DFT results

Q: What does r2SCAN ΔSCF on r2SCAN+rVV10 geometries give for a Si atom (in F2Si; bonded to 2 F, and to 2 Si of the surface) of reacted SiF2 (inserted into a surface Si-Si bond) on Si(100)-(2×1):H with H–Si–Si–H dimers (coverage = 0.85/nm2) (remark: its lab check passed, but had no case like this; other products may be lower)?
A: The Si 2p3/2 XPS binding energy referred to the vacuum level of the surface before adsorption and calibrated to a single measured peak is 106.29 eV, the Si 2p3/2 CLS relative to the substrate component is 2.44 eV, the Si 2p3/2 core-level shift excluding final-state screening, relative to the same line of the substrate is 1.36 eV and the core-hole screening contribution to the Si 2p3/2 BE shift relative to the substrate signal is 1.08 eV.

Task: estimate the PBEsol ΔSCF on r2SCAN+rVV10 geometries result for a surface Si atom (bonded to 4 O, and to C of the adsorbate; 1.6 Å below the adsorbate-free surface's top heavy atom) beside intact adsorbed CH2 on α-cristobalite SiO2(101) with 4.9 Q³ silanols/nm² (coverage = 0.61/nm2) (remark: its lab check passed, but had no case like this; at best metastable, as a reacted form is lower).
Answer: Si 2p3/2 XPS binding energy referred to the vacuum level of the surface before adsorption and calibrated to a single measured peak 107.39 eV and Si 2p3/2 CLS relative to the substrate component -1.01 eV